Computed values

gaseous ZnCp (name: (cyclopentadienyl)zinc) was studied in binary-encounter-Bethe (BEB) theory on G0W0 levels//ωB97X-D3(BJ) (remark: not checked against measurements), where its position of the maximum in the electron ionisation cross-section equals 74 eV.
Within binary-encounter-Bethe (BEB) theory on G0W0 levels//ωB97X-D3(BJ), gaseous H2CN (name: methaniminyl radical) (remark: not checked against measurements) is found to have a position of the maximum in the electron ionisation cross-section of 81 eV.
gaseous SnMe3(Me-amd) (name: (N,N'-dimethylacetamidinato)trimethyltin) was studied in binary-encounter-Bethe (BEB) theory on G0W0 levels//ωB97X-D3(BJ) (remark: not checked against measurements), where its position of the maximum in the electron ionisation cross-section equals 70 eV.
gaseous [LiH]2 (name: lithium hydride dimer) was studied in binary-encounter-Bethe (BEB) theory on G0W0 levels//ωB97X-D3(BJ) (remark: not checked against measurements), where its position of the maximum in the electron ionisation cross-section equals 41 eV.
gaseous GeMe3(NHMe) (name: trimethyl(methylamino)germane) was studied in binary-encounter-Bethe (BEB) theory on G0W0 levels//ωB97X-D3(BJ) (remark: not checked against measurements), where its position of the maximum in the electron ionisation cross-section equals 70 eV.
Within binary-encounter-Bethe (BEB) theory on G0W0 levels//ωB97X-D3(BJ), gaseous BH(OMe) (name: hydrido(methoxo)boron) (remark: not checked against measurements) is found to have a position of the maximum in the electron ionisation cross-section of 77 eV.
gaseous Mg(allyl) (name: (allyl)magnesium) was studied in binary-encounter-Bethe (BEB) theory on G0W0 levels//ωB97X-D3(BJ) (remark: not checked against measurements), where its position of the maximum in the electron ionisation cross-section equals 59 eV.
gaseous GeCpCl3 (name: trichloro(cyclopentadienyl)germane) was studied in binary-encounter-Bethe (BEB) theory on G0W0 levels//ωB97X-D3(BJ) (remark: not checked against measurements), where its position of the maximum in the electron ionisation cross-section equals 70 eV.
Within binary-encounter-Bethe (BEB) theory on G0W0 levels//ωB97X-D3(BJ), gaseous SCl2 (name: sulfur dichloride) (remark: not checked against measurements) is found to have a position of the maximum in the electron ionisation cross-section of 67 eV.
gaseous Ga(OMe)3 (name: trimethoxogallium) was studied in binary-encounter-Bethe (BEB) theory on G0W0 levels//ωB97X-D3(BJ) (remark: not checked against measurements), where its position of the maximum in the electron ionisation cross-section equals 85 eV.
Within binary-encounter-Bethe (BEB) theory on G0W0 levels//ωB97X-D3(BJ), gaseous CF3 (name: trifluoromethyl radical) (remark: not checked against measurements) is found to have a position of the maximum in the electron ionisation cross-section of 118 eV.
Within binary-encounter-Bethe (BEB) theory on G0W0 levels//ωB97X-D3(BJ), gaseous PMe3 (name: trimethylphosphine) (remark: not checked against measurements) is found to have a position of the maximum in the electron ionisation cross-section of 67 eV.
gaseous InCl(PH3) (name: chloro(phosphine)indium) was studied in binary-encounter-Bethe (BEB) theory on G0W0 levels//ωB97X-D3(BJ) (remark: not checked against measurements), where its position of the maximum in the electron ionisation cross-section equals 63 eV.
Within binary-encounter-Bethe (BEB) theory on G0W0 levels//ωB97X-D3(BJ), gaseous Sn(OH)2 (name: dihydroxotin) (remark: not checked against measurements) is found to have a position of the maximum in the electron ionisation cross-section of 76 eV.